Calculated properties

- sapphire (Al$_2$O$_3$), ($\mathrm{Zn_{Al}}$ + $\mathrm{V_{Al}}$) complex, in the lowest-energy configuration along its migration path: PBEsol (remark: the pair may not be bound; a rival form or path lies close; not checked against measurements) lowest of the three principal elastic dipole components, charge -4, Fermi level pinned to the VBM (positive = lattice dilation) 3.8 eV, intermediate principal value of the elastic dipole tensor (positive = expansive) for charge state -4, Fermi level at the VBM 28.6 eV, largest principal elastic dipole component, q = -4, Fermi level referenced to and set at the VBM (positive sign for lattice dilation) 31.0 eV
- melt-quenched amorphous InGaZnO$_4$ (quench rate 270 K/ps), O atom (bonded to 2 In, 1 Ga and 1 Zn; to 1 In, 1 Ga and 1 Zn without the defect; 3.81 Å from the defect) at an O vacancy (charge 0; the missing O was bonded to 1 In, 1 Ga and 2 Zn; nearest metals In at 1.6 Å, Zn at 1.8 Å, Ga at 2.3 Å, Zn at 2.8 Å and Ga at 3.4 Å): r2SCAN (remark: not checked against measurements; a learned potential made the glass; with the core hole its sign may differ) ΔE$_B$(O 1s, initial state) with respect to the pristine-film O average 0.31 eV, defect-induced initial-state shift in the O 1s binding energy of the same atom 0.33 eV